| formula | space group | case | experiment | theory | remark | result |
|---|---|---|---|---|---|---|
| Ag2LuB6 | Cmmm, #65 | - | - | revPBE | doubtful: it includes the strain energy of another functional's geometry | enthalpy of formation 0.1 eV/atom |
| Ba3HfTi2O9 | Pmm2, #25 | substitutional K impurity at the Ba site (K_{Ba}) (site 1 of 2), 1/6 substitution | - | DFT (PBE) | doubtful | substitution energy 4.1 eV |
| InCoO3 | P63/mmc | - | - | DFT (PBE) | - | DOS within ~0.4 eV of E_F 0.600 states/eV per atom; spin polarisation in the vicinity of the Fermi level -73.94 %; largest atomic spin magnetic moment 1.421 μB |
| silver gallium ditelluride (AgGaTe2) | I-42d, #122 | - | a = 6.32, c = 11.983 Å (chalcopyrite, 301 K, X-ray powder diffraction), density 6.05 g/cm³ (chalcopyrite, X-ray) | r2SCAN meta-GGA | - | length of lattice vector a 6.355 Å; unit-cell parameter c 12.14 Å; calculated density 5.863 g/cm³; mean nearest-neighbour distance 2.678 Å; average bond length from Ga to its 4 closest atoms 2.643 Å |
| ordered W0.5Mo0.5N | P6_3/mmc, #194 | neutral N vacancy (V_{N}), supercell of 32 atoms | - | DFT (PBEsol) | - | DOS within ~0.4 eV of E_F 0.398 states/eV per atom |
| CaAlAs(11-20) | P3m1, #156 | 9.9 Å slab | - | PBE+D3(BJ) | - | electron affinity χ 3.3 eV |
| CuAu-type CGSe | - | - | - | PET-MAD-S 1.6 (machine-learned potential) | - | isotropic shear modulus μ (Hill approximation) 28.58 GPa; aggregate Young's modulus Y (VRH) 74.78 GPa; elastic tensor component C11 108.8 GPa; elastic tensor component C12 31.92 GPa; elastic tensor component C13 52.96 GPa; elastic tensor component C33 91.80 GPa |
| titanium(IV) oxide (TiO2) | Pnma, #62 | (001) surface, 9.1 Å slab | bulk TiO2 (anatase, I41/amd): smallest direct gap 3.5 eV | PBE+rVV10L | - | computed direct band gap 2.641 eV |
| MgZn4SSe4 | Cm | Te substituting for Se (site 3 of 4), 1 in 12 | - | HSE06@PBE | - | computed largest energy gap near the Fermi level 2.096 eV; computed E_gap (HOMO-LUMO) 2.096 eV |
| ordered Sr0.625Ca0.375 | I4/mmm, #139 | - | - | DFT (PBE) | - | transverse elastic wave velocity in the polycrystal 1.668 km/s; Θ_D (elastic) 150.6 K |
| ordered Cd0.5Hg0.5Cl2 | C2/m, #12 | 2D slab, 1 layer thick | - | PET-OMat-S+D3(BJ) (machine-learned potential) | - | cleavage energy 0.2 J m-2 |
| Nb3VN4(11-20) | P-6m2, #187 | 7.3 Å slab | - | MACE-MPA-0 (machine-learned potential) | - | E_surf 2.1 J m-2 |
| ordered BeGe0.5Si0.5As2 | I-4, #82 | neutral Si on the Be site (Si_{Be}) (site 2 of 2), supercell of 40 atoms | - | DFT (PBEsol) | - | computed largest energy gap near the Fermi level 0.430 eV; computed E_gap (HOMO-LUMO) 0.000 eV |
| PdPtGe | P1, #1 | - | - | r2SCAN meta-GGA | - | DOS within ~0.4 eV of E_F 0.215 states/eV per atom |
| Na2MnCoAs2 | P-4m2, #115 | - | - | DFT (PBEsol) | doubtful | length of lattice vector a 3.886 Å; unit-cell parameter c 6.995 Å |
| ordered Sn0.25Si0.75(11-20) | R3m, #160 | d_slab = 6.1 Å, hydrogen termination | - | HSEsol | - | computed electronic band gap 2.0 eV |